BEEF-vdW on rev-vdW-DF2 geometries predicts that an ordered monolayer of the phosphonic acid C18H39O3P (R-PO(OH)2 → RPO3* + H2, R = octadecyl) on bare Ni(111) (3.21 molecules per nm², 1 per cell) (remark: not checked against measurements; uncertain by about 0.2 μB) has a ΔM_spin of the FM slab upon adsorption of 0.5 μB per molecule.

rev-vdW-DF2 gives an ordered monolayer of the thiol C6H5F9S (R-SH → RS* + ½ H2, R = 1H,1H,2H,2H-perfluorohexyl) on bare Co(0001) surface (1-molecule cell, 2.72 molecules/nm²) (remark: not checked against measurements; uncertain by about 0.2 μB) a ΔM_spin of the FM slab upon adsorption of -0.7 μB per molecule.